{"compound": "RhPt₅ intermetallic", "space_group": "P4/mmm, tetragonal", "method": "r2SCAN-L", "near-Fermi-level density of states (DOS, window half-width ≈ 0.2 eV) [states/eV per atom]": 1.835}
{"compound": "Sc₃RuCoAl₃Ga", "space_group": "P6̄, hexagonal", "method": "PBEsol", "near-Fermi-level density of states (DOS, window half-width ≈ 0.4 eV) [states/eV per atom]": 0.575}
{"compound": "YZrTiNi9", "space_group": "R3m", "system": "-1% biaxial strain in the (0001) plane", "method": "PBEsol", "cell volume per atom [Å3/atom]": 12.7}
{"compound": "CdSn₄S₂Te₃", "space_group": "I4/mmm, tetragonal", "system": "lattice fixed to that of PbSn₄S₂Te₃", "method": "HSE06", "calculated energy band gap [eV]": 0.00}
{"compound": "lead zinc oxide Pb₂ZnO₃", "space_group": "P3̄m1, trigonal", "method": "LDA", "formation energy per atom [eV per atom]": -1.25}
{"compound": "BaRhO₆Br", "space_group": "P312, trigonal", "method": "vdW-DF", "cell volume per atom [Å3/atom]": 16.1}
{"compound": "TiCo4Al3", "space_group": "I4/mmm", "system": "at 9 GPa", "method": "EAM (force field)", "cell volume per atom [Å3/atom]": 12.7}
{"compound": "Cd3MnS3Se", "space_group": "Amm2", "system": "+2% biaxial strain in the (001) plane", "method": "PBEsol", "magnetization M [μB/atom]": 0.62}